DFT results

formula; space group; theory; lowest optical phonon at the zone centre (negative if imaginary) [cm⁻¹]
GaCuAsBr; I2_12_12_1; MACE-MPA-0 (machine-learned potential); 15.54